First-principles data

Within DFT (r2SCAN), a neutral O vacancy (VO) in O$_{16}$Sr$_2$Ti$_7$ (space group R-3) (O-rich growth conditions, 6c site at fractional coordinates (0, 0, 0.43)) is found to have a formation energy before geometry optimization of 5.09 eV and a net moment change of 2 μ_B.
A neutral Na vacancy (VNa) in Na$_3$SbSe$_3$ (space group P2$_1$3) (4a site (0.08, 0.08, 0.08), Na-rich conditions) was studied in r²SCAN+rVV10, where its formation energy before geometry optimization equals 3.13 eV.
A neutral S vacancy (VS) in P$_2$Pd$_3$S$_8$ (space group P-3m1) (under S-rich growth conditions, lattice site 2d (1/3, 2/3, 0.6)) was studied in r²SCAN+rVV10, where its formation energy before geometry optimization equals 1.19 eV and its net moment change equals 0.0 μ_B.
A neutral H vacancy (VH) in HNdO (space group P4/nmm) (H-rich conditions) was studied in DFT (r2SCAN), where its formation energy before geometry optimization equals 1.67 eV.
A neutral O vacancy (VO) in Bi$_2$OS$_2$ (space group P4/nmm) (O-rich conditions) was studied in r²SCAN+rVV10, where its formation energy before geometry optimization equals 4.03 eV and its net moment change equals 0.0 μ_B.
Within r²SCAN+rVV10, a neutral Se vacancy (VSe) in 2H beta-GaSe (Se-rich conditions) is found to have a formation energy before geometry optimization of 3.53 eV and a net moment change of 0.0 μ_B.
A neutral Sc vacancy (VSc) in Fe$_6$ScSn$_6$ (space group P6/mmm) (Sc-rich conditions) was studied in DFT (r2SCAN), where its formation energy before geometry optimization equals 1.94 eV and its net moment change equals 0.0 μ_B.
Within r²SCAN+rVV10, a neutral vanadium vacancy (Vac$_\text{V}$) in O$_5$V$_2$ (space group Pnma) (V-rich growth conditions, 4c site at fractional coordinates (0.07, 0.25, 0.11)) is found to have a formation energy before geometry optimization of 16.27 eV and a net moment change of 1 μ_B.
A neutral S vacancy (VS) in CaGa$_2$S$_4$ (space group Cccm) (lattice site 8l, (x, y, z) = (0.23, 0.92, 0), sulfur-rich environment) was studied in DFT (r2SCAN), where its formation energy before geometry optimization equals 3.62 eV and its net moment change equals 0.0 μ_B.
A neutral Cu vacancy (VCu) in rhombohedral beta-CCuNS (Cu-rich conditions) was studied in DFT (r2SCAN), where its formation energy before geometry optimization equals 0.58 eV.
A neutral Sn vacancy in Y2Rh3Sn5 (space group Cmc21) (site 4a at 0 0.21 0.24, Sn-rich) was studied in DFT (r2SCAN), where its formation energy before geometry optimization equals 2.16 eV and its net moment change equals 0.0 μ_B.
A neutral Sc vacancy in Sc8PtAu2 (space group C2/m) (site 4i at 0.09 0 0.45, Sc-rich) was studied in DFT (r2SCAN), where its formation energy before geometry optimization equals 2.10 eV and its net moment change equals 1.9 μ_B.
A neutral N vacancy (VN) in GaInN$_2$ (space group I-42d) (N-rich conditions) was studied in DFT (r2SCAN), where its formation energy before geometry optimization equals 1.83 eV.
A neutral Ru vacancy (VRu) in O$_8$Ru$_3$Ti (space group Immm) (4f site (0.26, 0.5, 0), under Ru-rich conditions) was studied in DFT (r2SCAN), where its formation energy before geometry optimization equals 6.19 eV and its net moment change equals 0.3 μ_B.
Within DFT (r2SCAN), a neutral O vacancy (VO) in sodalite-type Al$_6$Ca$_4$O$_{13}$ (2a site (0, 0, 0), O-rich conditions) is found to have a formation energy before geometry optimization of 6.43 eV and a net moment change of 0.0 μ_B.
A neutral Ru vacancy (VRu) in MgRu$_2$Sc$_3$ (space group P4/mmm) (Ru-rich conditions) was studied in DFT (r2SCAN), where its formation energy before geometry optimization equals 1.91 eV and its net moment change equals 0.0 μ_B.
A neutral Ag vacancy in Ba2Ag2CoO2Se2 (space group I4/mmm) (Ag-rich) was studied in DFT (r2SCAN) (remark: Another defect let the crystal relax to a form that is 6 meV per atom lower, so the crystal is unstable at 0 K), where its formation energy before geometry optimization equals 0.77 eV.
A neutral Cu vacancy (VCu) in AgCu$_2$PS$_4$ (space group Pmn2$_1$) (Cu-rich conditions) was studied in DFT (r2SCAN), where its formation energy before geometry optimization equals 0.63 eV.
A neutral Cl vacancy in Cs2AgAuCl6 (space group I4/mmm) (site 8h at 0.27 0.27 0, Cl-rich) was studied in r²SCAN+rVV10, where its formation energy before geometry optimization equals 2.18 eV and its net moment change equals 1 μ_B.
Within DFT (r2SCAN), a neutral W vacancy (VW) in Ti$_3$W (space group Fm-3m) (W-rich conditions) is found to have a formation energy before geometry optimization of 2.17 eV and a net moment change of 1 μ_B.
Within DFT (r2SCAN), a neutral Mg vacancy in MgCd2O3 (space group Cmc21) (Mg-rich) is found to have a formation energy before geometry optimization of 9.79 eV and a net moment change of 2 μ_B.
A neutral La vacancy (VLa) in Ge$_6$La$_4$Mg$_7$ (space group C2/m) (4i, frac. coords. 0.23 0 0.11, μ_La at the La-rich limit) was studied in DFT (r2SCAN), where its formation energy before geometry optimization equals 2.80 eV and its net moment change equals -2.1 μ_B.
Within DFT (r2SCAN), a neutral La vacancy (VLa) in scheelite-type AsLaO$_4$ (La-rich conditions) is found to have a formation energy before geometry optimization of 16.86 eV and a net moment change of 1 μ_B.
Within DFT (r2SCAN), a neutral As vacancy (VAs) in As$_7$Ga$_8$P (space group F-43m) (4a site (0, 0, 0), As-rich conditions) is found to have a formation energy before geometry optimization of 4.21 eV and a net moment change of 0.9 μ_B.